Computed values

Q: What does LAK on r2SCAN geometries give for the 102 O atoms in amorphous In-Ga-Zn-O (In:Ga:Zn = 3:2:1) (defect-free, quenched sample 7) (remark: such values missed their lab check; a learned potential made the glass)?
A: The mean size of the quadrupole coupling C_Q of ¹⁷O (over all) is 3.47 MHz, the mean size of the quadrupole coupling C_Q of ¹⁷O (over the 51 bonded to 3 metals) is 4.47 MHz and the mean size of the quadrupole coupling C_Q of ¹⁷O (over the 51 bonded to 4 metals) is 2.47 MHz.

Q: What does r2SCAN+rVV10 give for Zr(NMe2)4 adsorbed on bare TiN(111), ending in Ti (coverage 0.68 per nm², intact) (remark: the slab's magnetism is unchecked; the slab's magnetism is probably much exaggerated; at best metastable, as a reacted form is lower in r2SCAN+rVV10)?
A: The work function change on adsorption is -1.36 eV and the magnitude of the adsorbate's Hirshfeld spin moment is 0.76 μB.

Task: estimate the DFT-PBEsol result for wurtzite GaN co-doped with Mg (8.33% of cation sites) and Zr (8.33% of cation sites) ((0001) film at 0% biaxial strain, one quasi-random Ga40Mg4Zr4N48 cell, lowest unconstrained path found for polarization reversal in 48 formula units) (remark: not checked against measurements).
Answer: switching barrier 97.0 meV per formula unit

Q: What does HISS give for N on O's site in HfO2 [Pca21] (on the O site with 4 Hf neighbours at a mean 2.18 Å, net spin 0 μB at charge +5 and 1 μB at charge +4, in a metastable form at charge +5) (remark: it has rearranged away from the named sites; one charge is never the lowest (negative U); an unsure charge correction; a lower structure may be missing; such values missed their lab check)?
A: The relaxation energy (charge +5, from the geometry of charge +4) is 1.44 eV, the Huang Rhys factor (charge +5, from the geometry of charge +4) is 41, the effective phonon energy (charge +5, along the +5/+4 configuration coordinate) is 30 meV, the relaxation energy (charge +4, from the geometry of charge +5) is 1.59 eV, the Huang Rhys factor (charge +4, from the geometry of charge +5) is 44 and the effective phonon energy (charge +4, along the +5/+4 configuration coordinate) is 32 meV.

Task: estimate the r2SCAN with HSE06 band edges result for an interstitial Au atom (Au(i)) in cubic BN (boron nitride) [F-43m] (with the pure elements as reservoirs) (remark: a lower state may be missing; not converged with the cell's size; the guest may have taken a host atom's site; not checked against measurements).
Answer: formation energy with Fermi level in mid gap 20.79 eV and most stable charge with Fermi level in mid gap 1 e

Task: estimate the r2SCAN+rVV10 result for AsH3/hydroxylated bixbyite In2O3(111), bridging OH density 3.4 nm⁻² (coverage 0.56 per nm², intact) (remark: not checked against measurements).
Answer: adsorption energy (negative if bound) -0.55 eV

Q: What does ωB97M-V/SMD//B3LYP-D4 give for aqueous-phase scission of the silicon–oxygen bond in Si(OH)2F-OSiH3 (a molecular model for SiO2) by HF (6 further explicit waters, etchant at 1 mol/L, associative path) (remark: this method missed its lab check; the change with temperature is unreliable)?
A: The Gibbs energy barrier at 80 °C (largest rise from the reactants or any minimum reached first) is 45.5 kJ/mol and the log10 of the Eyring rate per bond in s⁻¹ (80 °C, 1 mol/L of etchant) is 6.1.

Task: estimate the RPBE on r2SCAN geometries result for Hf substituting for Ti in amorphous Ti42Si8N50 (mean over sites) (remark: not checked against measurements; a learned potential made the glass).
Answer: substitution energy (against bulk Hf and bulk Ti) 0.16 eV

Task: estimate the hybrid DFT (HSE06) result for an interstitial K atom (K(i)) in cubic Al3 In1 P4 [P-43m] (an ordered alloy) (remark: the carriers may be the host's own; a lower state may be missing; a further charge may be stable; this method missed its lab check).
Answer: only stable charge 1 e

Q: What does PBEsol ΔSCF on r2SCAN+rVV10 geometries give for a C atom (in C5H5Mg; bonded to H, 2 C and Mg; one of 5 alike) of the adsorbed product of the step Si-H* + MgCp2 → Si-Mg(C5H5)* + CpH on dimerized (100) surface of Si0.5Ge0.5 with (2×1) periodicity and one hydrogen atom adsorbed on each dimer atom (coverage 0.82 per nm²) (remark: its lab check passed, but had no case like this; one random arrangement of the alloy; the product may have lower forms)?
A: The core-level C 1s binding energy (from the vacuum level of the adsorbate-free surface, calibrated to one measured line) is 289.48 eV.

Q: What does G0W0@ωB97X-D3(BJ)//ωB97X-D3(BJ) give for gaseous RhF(CO)3 (name: tricarbonylfluororhodium) (remark: not checked against measurements)?
A: The binding energy of occupied level 7 (counted from the highest, with levels of like energy grouped) is 15.5 eV, the binding energy of occupied level 8 (counted from the highest, with levels of like energy grouped) is 16.6 eV, the binding energy of occupied level 9 (counted from the highest, with levels of like energy grouped) is 16.8 eV, the binding energy of occupied level 10 (counted from the highest, with levels of like energy grouped) is 17.4 eV, the binding energy of occupied level 11 (counted from the highest, with levels of like energy grouped) is 17.7 eV and the binding energy of occupied level 12 (counted from the highest, with levels of like energy grouped) is 19.7 eV.

Q: What does RPBE ΔSCF on r2SCAN+rVV10 geometries give for a surface W atom (bonded to H and 10 W, and to Se of the adsorbate; 0.1 Å above the adsorbate-free surface's top heavy atom) beside reacted H2Se (split into Se (on W) and 2 × H (on W)) on clean (110) surface of tungsten (coverage 0.88 per nm²) (remark: its lab check passed, but had no case like this; other products may be lower)?
A: The core-level W 4f7/2 binding energy (from the Fermi level, calibrated to one measured line) is 31.39 eV and the core-level W 4f7/2 binding-energy shift (relative to the substrate's own line) is 0.00 eV.

Q: What does LC-ωPBE give for a near-interface Ga dangling bond with three N back-bonds at SiO2 on both polar faces of GaN (0.7 Å into the GaN from interface 1, the Ga face, (0001), of GaN against SiO2, total charge 0, reaction: among the atoms of Ga• + HF, a step that breaks N-Ga, Ga-F and O-H and forms Ga-H, Ga-F and Ga-O) (remark: one path at one site in one model; a more direct path may be much lower; the climb out of an intermediate well exceeds this barrier; more than one step, with one saddle converged; not checked against measurements)?
A: The reverse barrier is 0.68 eV.

Task: estimate the DFT (r2SCAN) result for an interstitial H atom next to a Ga dopant on an Al site (H(i)–Ga(Al)) in alpha-alumina (net spin 1 μB at charge 0 and 0 μB at charge -1) (remark: one charge is never the lowest (negative U); such barriers missed their lab check, and real ones can be far lower).
Answer: classical capture barrier from the configuration-coordinate curves (electron capture at charge 0) 0.17 eV, Marcus capture barrier (electron capture at charge 0) 0.19 eV, classical capture barrier from the configuration-coordinate curves (hole capture at charge -1) 0.62 eV and Marcus capture barrier (hole capture at charge -1) 0.33 eV

Q: What does rev-vdW-DF2 give for AlHI surface species on a Ni2Al3(10-11) slab with aluminum termination?
A: The net Bader charge on the adsorbate is -0.63 e, the work function change on adsorption (one adsorbate per 1.21 nm²) is 0.82 eV and the highest harmonic wavenumber of the adsorbate is 1401 cm-1.

Task: estimate the DFT (r2SCAN) result for InSb (F-43m) with S replacing 3.12% of the Sb atoms (4.5×10²⁰ cm⁻³) (periodic array of neutral dopants, at the undoped r2SCAN+rVV10 lattice) (remark: not checked against measurements; rough, as the carriers share unlike valleys).
Answer: mean linear lattice strain if the cell were freed -0.119 %, linear lattice strain per dopant density -2.64 Å³ and calculated change in the band gap from the dopants' lattice strain alone 0.022 eV

Q: What does DFT (r2SCAN) give for a S dopant on a P site next to a N dopant on a P site (S(P)–N(P)) in cubic gallium phosphide (charge +1) (remark: such values missed their lab check, which had only other elements; one k-point can split like atoms by about 0.3 eV)?
A: The initial-state Ga 2p binding-energy shift from the perfect crystal (one atom 1.3 Å from the defect's centre) is 1.16 eV, the initial-state Ga 2p binding-energy shift from the perfect crystal (mean over 2 atoms 2.8 Å from the defect's centre) is 0.70 eV, the initial-state Ga 2p binding-energy shift from the perfect crystal (mean over 2 atoms 3.1 Å from the defect's centre) is 0.69 eV, the initial-state P 2p binding-energy shift from the perfect crystal (mean over 2 atoms 3.2 Å from the defect's centre) is 0.33 eV, the initial-state P 2p binding-energy shift from the perfect crystal (mean over 2 atoms 3.3 Å from the defect's centre) is 0.35 eV and the initial-state Ga 2p binding-energy shift from the perfect crystal (one atom 3.8 Å from the defect's centre) is 0.68 eV.

Task: estimate the harmonic transition-state theory on r2SCAN+rVV10//rev-vdW-DF2 result for the dissociation of adsorbed NH3 into adsorbed NH2 and H on PF3-precovered Mo(110) (3.6 PF3 per nm²) (1.12 nm² cell) (remark: the same calculation in rev-vdW-DF2 missed its lab check on clean surfaces' barriers).
Answer: log10 of the forward rate constant in s⁻¹ (200 °C) 4.5, log10 of the forward rate constant in s⁻¹ (300 °C) 5.9, log10 of the forward rate constant in s⁻¹ (400 °C) 6.9 and log10 of the backward rate constant in s⁻¹ (300 °C, per site at unit coverages) -0.1

Q: What does LAK on r2SCAN geometries give for a Zn atom (bonded to 4 O at 1.90 to 2.06 Å) (the lower in coupling of 2 such) in amorphous In-Ga-Zn-O (In:Ga:Zn = 2:1:3) (defect-free, quenched sample 5) (remark: such values missed their lab check; a learned potential made the glass)?
A: The quadrupole coupling C_Q of ⁶⁷Zn is 18.8 MHz.

Task: estimate the LAK on r2SCAN geometries result for an O atom (bonded to 1 In, 1 Ga and 2 Zn; 2.96 Å from the defect) at an O vacancy holding one H (charge -1; as H on metal; the missing O was bonded to 2 Ga and 2 Zn; nearest metals Ga at 1.6 Å, Zn at 1.7 Å, Zn at 2.0 Å, Ga at 2.5 Å and Zn at 3.4 Å) in amorphous InGaZnO4 generated with a cooling rate of 3 K/ps (remark: such values missed their lab check; a learned potential made the glass; it may ionize in a larger cell; metals trap two of the electrons, and in HSE06 such forms are almost never as stable as charge +1).
Answer: quadrupole coupling C_Q of ¹⁷O 2.39 MHz

Q: What does PBEsol on r2SCAN+rVV10 geometries give for a short-circuited W(110)/Hf0.5Zr0.5O2(001)/W(110) capacitor with a polar Pca2_1 film (8 cation planes thick, ordered alloy, bcc W strained to fit the film, abrupt single-domain model, polarization counted from cubic fluorite, with 1/2 F added for each outermost cation at its top interface, polarized toward the top interface) (remark: not checked against measurements)?
A: The shift of the top interface's electron barrier from the stoichiometric interface's is 0.13 eV.

Q: What does r2SCAN with HSE06 band edges give for a Pb dopant on a Sc site (Pb(Sc)) in cubic scandium oxide (on the 8a site with 6 O neighbours at a mean 2.12 Å) (remark: such peaks were too low in GaN; this method missed its lab check on levels)?
A: The emission peak if radiative (electron capture at charge 0) is 2.03 eV.

Q: What does DFT-PBEsol give for polar orthorhombic HfO2 (space group 29) with cation-site Y at 6.25% and compensating O vacancies on 1.56% of the O sublattice ((111) film at -3% biaxial strain, one quasi-random Hf30Y2O63 cell, uniform polarization reversal through the tetragonal structure) (remark: the same calculation in r2SCAN+rVV10 missed its lab check; real films switch at far lower fields)?
A: The intrinsic coercive field from the path's steepest slope (forward) is 5.9 MV/cm and the intrinsic coercive field from the path's steepest slope (backward) is 7.7 MV/cm.

Task: estimate the DFT (r2SCAN) result for an interstitial Pt atom (Pt(i)) in 4H-silicon carbide (4H polytype, neutral).
Answer: on-site force constant of Pt (softest direction) 13.4 eV/Å², on-site force constant of Pt (intermediate direction) 31.8 eV/Å² and on-site force constant of Pt (stiffest direction) 50.4 eV/Å²

Q: What does rev-vdW-DF2//r2SCAN+rVV10 give for the etch step (*N)2(*NH)SiF + HF(g) + H2O(g) → (*N)(*NH)SiF2 + *NH + H2O(g) (HF breaking the Si-N back bond (to *N), with H2O as the proton's relay) on β-Si3N4(0001) with 6.0 NH2 and 6.0 NH per nm² (1.50 nm² cell) (remark: r2SCAN+rVV10 missed its lab check on barriers; a barrierless path may exist; a better way to the gas may need less; a higher saddle may lie on the way; the saddle covers only a later part of the step)?
A: The overall barrier (largest rise from any state to a later one, desorption included) is 1.53 eV.

Task: estimate the DFT (r2SCAN) result for Zr at the Σ3 (112)[1-10] symmetric tilt grain boundary in fcc Rh (substituting on the most open Rh site, one solute atom per 0.71 nm²) (remark: this method missed its lab check).
Answer: segregation energy from a substitutional site in bulk Rh (negative if bound) -0.36 eV

Task: estimate the DFT-PBEsol result for polar orthorhombic (Pca21) Hf0.5Zr0.5O2 with Mg on 6.25% of the cation sites and Nb on 12.5% of the cation sites (stress-free, one quasi-random Hf13Zr13Nb4Mg2O64 cell) (remark: not checked against measurements).
Answer: lattice constant a 5.230 Å, lattice constant b 5.005 Å and lattice constant c 5.039 Å

Task: estimate the HSE06-D3(BJ)//r2SCAN+rVV10 with a CCSD(T) cluster correction result for the reaction OH* + EtOH → OEt* + H2O (surface group's replacement) on (101) surface of α-cristobalite SiO2 with 4.9 Q³ silanols per nm² (1.63 nm² cell) (remark: not checked against measurements).
Answer: activation barrier (from the adsorbed state) 1.61 eV, transition-state energy (relative to the separated reactants) 0.77 eV and reverse barrier (from the adsorbed products) 1.61 eV

Q: What does DFT (r2SCAN) give for an O atom (bonded to 2 Ga and 2 Zn; 3.64 Å from the defect) at an O vacancy (charge 0; the missing O was bonded to 1 Ga and 3 Zn; nearest metals Ga at 1.4 Å, Zn at 1.6 Å, Zn at 2.2 Å, Zn at 2.3 Å and Zn at 3.2 Å) in amorphous gallium zinc oxide with an atomic Ga:Zn ratio of 1:2 (remark: not checked against measurements; a learned potential made the glass; with the core hole its sign may differ)?
A: The initial-state O 1s binding-energy shift (relative to its element's mean in the defect-free film) is 0.90 eV and the initial-state O 1s binding-energy shift (relative to the same atom without the defect) is 0.06 eV.

Q: What does r2SCAN-D4//ωB97X-D3(BJ) give for the gas-phase abstraction Si(CH3)3(N(CH3)2) + CF3 → Si(CH2)(CH3)2(N(CH3)2) + CHF3 (remark: the same calculation in ωB97M-V missed its lab check on activation energies)?
A: The activation enthalpy at 298 K (from separated reactants, doublet path) is 14.8 kJ/mol.

Q: What does harmonic transition-state theory on optB88-vdW//rev-vdW-DF2 give for the reaction SiH2I2* → SiH2I* + I* on Si-terminated IrSi(011) (axes b < a < c) precovered with 2.5 CH2CHCH2 per nm² (1.57 nm² cell) (remark: the same calculation in rev-vdW-DF2 missed its lab check on clean surfaces' barriers; any barrier to entering the layer is left out; the saddle is mainly another motion than the bond's breaking)?
A: The log10 of the reaction probability per collision from the gas (300 °C, if the layer doesn't block it) is -6.0.

Q: What does HISS give for a Rh dopant on a Hf site (Rh(Hf)) in HfZrO4 (HZO) [Pc] (net spin 1 μB at charge -2 and 0 μB at charge -3, in a metastable form at charge -3) (remark: a lower electronic state was found; one vibration describes it poorly; such barriers missed their lab check, and real ones can be far lower)?
A: The classical capture barrier from the configuration-coordinate curves (electron capture at charge -2) is 0.04 eV and the Marcus capture barrier (electron capture at charge -2) is 0.03 eV.